[PBEsol on HSE06 geometries] cubic boron nitride, complex formed by a Mg dopant on a B site and a C dopant on a N site, defect charge -1, electron spin 1/2, point symmetry close to C_3v: total net spin on boron atoms = 0.06 electrons, total net spin on carbon atoms = 0.58 electrons, total net spin on magnesium atoms = 0.09 electrons, total net spin on nitrogen atoms = 0.28 electrons
[rev-vdW-DF2//r²SCAN+rVV10] 4H-SiC(0001) passivated by one H per top Si atom, reaction Si-H* + WF6 → Si-WF5* + HF (ligand exchange on a hydrogen-ended surface), 0.98 nm² surface cell (remark: not checked against measurements; on the hexagonally stacked one of this polytype's two terraces): reactant adsorption energy (negative if bound) = -0.19 eV, ΔE from infinitely separated reactants to infinitely separated products = 2.22 eV, E(adsorbed products before desorption) − E(separated reactants) = 2.37 eV, ΔE_des (gaseous product) = -0.15 eV
[HSE06 at r²SCAN's lattice] corundum (aluminium oxide), complex formed by Cu at an interstitial site and a N dopant on an O site, C1 geometry, q = +1: mean bond length d_N–Al from the defect N to its 2 nearest Al atoms (80-atom host supercell, 1×1×1 k-mesh) = 1.900 Å
[ωB97X-D3(BJ)] the gas-phase protolysis InCl3 + CH3CH2OH → In(CH3CH2O)Cl2 + HCl: reaction entropy ΔS_r (298 K, 1 bar) = -8.5 J/(mol K), ΔZPE of reaction = -11.2 kJ/mol
[r2SCAN meta-GGA] carbon [Fd-3m], complex formed by a substitutional S dopant and a substitutional Be dopant, charge-state-specific ground-state geometry: lowest principal elastic dipole moment at charge -1 and E_F = E_v (positive sign: defect expands the lattice) = 25.6 eV, middle of the three eigenvalues of the elastic dipole P, charge state q = -1, Fermi level pinned at the VBM, P > 0 for expansion = 34.7 eV, P_1 in the -1 charge state for E_F = E_v (elastic dipole principal values ordered P_1 ≥ P_2 ≥ P_3, positive for dilatation of the crystal) = 36.7 eV
[r2SCAN meta-GGA] aluminium nitride, complex formed by a Hf dopant on an Al site and a Ca dopant on an Al site, charge-state-specific ground-state geometry (remark: not checked against measurements): relaxation volume in charge state 0 = 19.9 Å³, slope of the defect formation energy versus biaxial strain in the (001) plane (tensile positive) for charge state 0 = -499 meV/%, strain derivative of the defect formation energy under uniaxial tension along [100], charge state 0 = -178 meV/%
[HISS] beta-gallia, complex formed by H at an interstitial site and the Ga vacancy, Ga site with O coordination number 4 and average bond distance 1.84 Å, supercell moment 1 μB for charge -1, 0 μB for charge -2, metastable atomic arrangement for charge -1 (remark: the host also self-traps holes; from an extrapolated curve; such barriers missed their lab check, and real ones can be far lower): classical h⁺ capture barrier (CCD curve crossing, q_initial = -2) = 0.11 eV
[r²SCAN+rVV10] hydroxylated monoclinic ZrO2(001) surface bearing 7.5 bridging OH per nm², reaction O-AlMeCl* + H2O → O-AlCl(OH)* + CH4 (co-reactant's ligand exchange; following O-H* + AlMe2Cl → O-AlMeCl* + CH4; the grafted Al is bonded to two O and one OH of the surface), 1.07 nm² surface cell: vibrational zero-point contribution to the energy barrier from the adsorbed state = -0.12 eV, ΔZPE‡ relative to the separated reactants = 0.00 eV, ZPE(adsorbed pre-reaction complex) − ZPE(separated reactants) = 0.12 eV, ZPE correction to the reaction energy from separated reactants to separated products = 0.06 eV